Simulation summary

We ran r2SCAN+rVV10 on C16H12N2O5Zn (P2_1) and found that its single-crystal elastic constant C44 is 1.1 GPa, its single-crystal elastic constant C55 is 17.2 GPa, its single-crystal elastic constant C66 is 3.5 GPa, its single-crystal elastic constant C15 is 4.1 GPa, its single-crystal elastic constant C25 is -3.1 GPa and its single-crystal elastic constant C35 is -2.4 GPa.

When the 121Sb Mössbauer resonance in Na2CrSbTe4 (P2/m) is calculated with r2SCAN+rVV10, the chemical isomer shift of antimony with respect to InSb is -6.94 mm/s, the nuclear quadrupole coupling constant of antimony is -1.16 mm/s, the electric field gradient Vzz at Sb is 2.64 ×10²¹ V/m² and the asymmetry parameter of the electric field gradient at Sb is 0.17.

When Sr2HfRuO6 (Fm-3m) is calculated with DFT (r2SCAN), the Pugh ratio (K/G) is 2.06, the speed of sound (longitudinal) is 6.54 km/s, the shear sound velocity is 3.55 km/s, the mean acoustic wave velocity is 3.96 km/s, the Debye temperature θD is 502 K and the minimum lattice thermal conductivity is 1.4 W/mK.

When MnF4 (P4_2/mnm) is calculated with r2SCAN+U+rVV10, the largest sphere-integrated spin magnetic moment is 2.34 μ_B and the E(best non-AM order) − E(best AM order) is -3.8 meV per magnetic atom.

We ran r2SCAN+U on Ce3TiO7 (Cmcm) and found that its shortest Ti–O bond length is 2.00 Å and its shortest Ce–O bond length is 2.25 Å.

We ran r2SCAN+rVV10 on C12H14Cl2N2OS (P-1) and found that its valence-band hole effective mass at an angle of 6° to a is 5.5 m0, its effective mass of holes in a direction inclined at 10° to [1−1−1] is 32 m0 and its effective mass of holes in a direction inclined at 3° to [01−1] is 40 m0.

We ran r2SCAN+rVV10 on La5Y3As8 (R-3m) and found that its La 5d projected DOS at the Fermi level (states/eV per La atom) is 0.041, its La 4f projected DOS at the Fermi level (states/eV per La atom) is 0.014, its Y 4d projected DOS at the Fermi level (states/eV per Y atom) is 0.034, its As 4s projected DOS at the Fermi level (states/eV per As atom) is 0.00 and its As 4p projected DOS at the Fermi level (states/eV per As atom) is 0.051.

When K2TlUTe4 (P2/m) is calculated with r2SCAN+rVV10, the U 5f orbital occupancy per atom is 2.9, the occupied U 5f band center relative to the Fermi level is -0.83 eV, the Te 5s orbital occupancy per atom is 1.7, the occupied Te 5s band center relative to the Fermi level is -10.34 eV, the Te 5p orbital occupancy per atom is 4.5 and the occupied Te 5p band center relative to the Fermi level is -1.82 eV.

When Nb6C3N (R3) is calculated with DFT (r2SCAN), the shortest Nb–N bond length is 2.15 Å and the shortest Nb–C bond length is 2.16 Å.

When Ta2Rh2Pt (C2/m) is calculated with DFT (r2SCAN), the E_form is -0.57 eV/atom.

When NiPd3Sn2 (Ibam) is calculated with DFT (r2SCAN), the ε′(633 nm) is -6.6 and the imaginary permittivity ε″ at 633 nm is 20.

When UCuPN (P4/nmm) is calculated with DFT (r2SCAN), the m(U) is 1.06 μ_B, the m(Cu) is -0.05 μ_B, the m(P) is -0.09 μ_B and the m(N) is -0.13 μ_B.

We ran DFT (r2SCAN) on CaLaIrO6 (P-31c) and found that its Ca 3d projected DOS at the Fermi level (states/eV per Ca atom) is 0.047, its La 5d projected DOS at the Fermi level (states/eV per La atom) is 0.049, its La 4f projected DOS at the Fermi level (states/eV per La atom) is 0.058, its Ir 5d projected DOS at the Fermi level (states/eV per Ir atom) is 1.49 and its O 2p projected DOS at the Fermi level (states/eV per O atom) is 0.45.

We ran r2SCAN+rVV10 on CuIn5Te8 (P-42m) and found that its Pugh ratio (K/G) is 1.91, its speed of sound (longitudinal) is 3.02 km/s, its shear sound velocity is 1.67 km/s, its mean acoustic wave velocity is 1.86 km/s, its Debye temperature θD is 171 K and its minimum lattice thermal conductivity is 0.34 W/mK.

When Lu5Ge3C (P6_3/mcm) is calculated with DFT (r2SCAN), the Lu 5d projected DOS at the Fermi level (states/eV per Lu atom) is 0.62, the Lu 4f projected DOS at the Fermi level (states/eV per Lu atom) is 0.009, the Ge 4s projected DOS at the Fermi level (states/eV per Ge atom) is 0.009, the Ge 4p projected DOS at the Fermi level (states/eV per Ge atom) is 0.54 and the C 2p projected DOS at the Fermi level (states/eV per C atom) is 0.66.

We ran DFT (r2SCAN) on Cu2Si2As3P (C2) and found that its Cu 3d projected DOS at the Fermi level (states/eV per Cu atom) is 0.40, its Si 3p projected DOS at the Fermi level (states/eV per Si atom) is 0.13, its As 4s projected DOS at the Fermi level (states/eV per As atom) is 0.030, its As 4p projected DOS at the Fermi level (states/eV per As atom) is 0.70 and its P 3p projected DOS at the Fermi level (states/eV per P atom) is 0.55.